DFT results

Calculations on PdNiAgIn2 (space group P3m1) with PBEsol yield a density of states within about 0.2 eV of the Fermi level of 0.517 states/eV per atom. Calculations on Ga2Al2PAs3 (space group P-4m2) (+0.5% biaxial strain in the (001) plane) with LDA yield a calculated smallest direct gap of 1.048 eV. Calculations on MnZnAl4Te8 (space group C2) ((001)-plane biaxial strain: +0.5%) with PBEsol yield a net moment of 0.36 μB/atom. With PBEsol, we obtain for IrAgCd4Al2 (space group R3m) (at p = 20 GPa) a volume of 15.3 Å³/atom. With BLYP, we obtain for SnPbGe2 (space group Cm) a density of states within about 0.4 eV of the Fermi level of 0.143 states/eV per atom. Calculations on a nanosheet of ordered W0.5Mo0.5O3 with PBEsol (remark: doubtful) yield an electron affinity of 7.53 eV. With PET-OMat-S (machine-learned potential), we obtain for ordered Ba0.5Sr0.5HfPd2Bi2 (space group R3m) an energy of formation of -0.60 eV/atom. Calculations on Al5GaP6 (space group P31m) (at the lattice parameters of Al5GaAs6) with PBE yield a calculated band gap of 1.62 eV.